First-principles data

LDA predicts that WSe2 (6 layers) in stacking configuration AbA→BcB→CaC→AbA→CaC→BcB (sites lettered from the bottom, anions in capitals) (remark: not checked against measurements) has a valence band maximum relative to the vacuum above of -4.973 eV and a conduction band minimum relative to the vacuum above of -4.046 eV.